Calculated properties

At the r2SCAN level, Cu on Zn's site next to Ga on Zn's site in wurtzite ZnO (space group P63mc) (charge 0) (remark: such values missed their lab check, which had only other elements) shows an initial-state Zn 2p core-level shift ΔE_B with respect to the perfect crystal for the atom at 2.7 Å from the defect centre of 0.08 eV, an initial-state Zn 2p core-level shift ΔE_B with respect to the perfect crystal for the atom at 2.8 Å from the defect centre of 0.00 eV, an initial-state Zn 2p core-level shift ΔE_B with respect to the perfect crystal for the atom at 3.5 Å from the defect centre of -0.12 eV, an initial-state Zn 2p core-level shift ΔE_B with respect to the perfect crystal for the atom at 4.0 Å from the defect centre of -0.03 eV, an initial-state ΔE_B(Zn 2p), defective minus perfect crystal, for a single atom 4.1 Å from the defect centre (lower signed value of 2 site types there) of -0.17 eV and a Zn 2p BE shift vs. defect-free bulk in the initial-state approximation (single atom 4.1 Å from the defect centre, higher-valued of 2 environments at this distance) of -0.10 eV.